Computed values

| crystal | symmetry | case | theory | remark | surface energy [J/m2] |
|---|---|---|---|---|---|
| Hg1 S1 Se2 Zn2 (0 1 0) surface | #8 | 6.0 Å film | HISS | doubtful: it includes the strain energy of another functional's geometry | 0.37 |
| Cd3 S2 Te1 (10-10) surface | #186 | 3.7 Å film | DFT-PBEsol | - | 0.25 |
| Nb2 Pd1 Si2 (1 0 0) surface | #127 | 19.1 Å film | vdW-DF2 | doubtful: it includes the strain energy of another functional's geometry | 1.82 |
| Mg6 Pd5 Sn1 (0 0 1) surface | #71 | 13.3 Å film | DFT-PBEsol | - | 1.23 |